First-principles data

At the PBEsol level, a sheet of CdSMoO6 shows an IP of 8.8 eV.

According to PBEsol, a sheet of ZrSSe (+2% biaxial strain in its plane) (remark: doubtful) has an IP of 6.0 eV.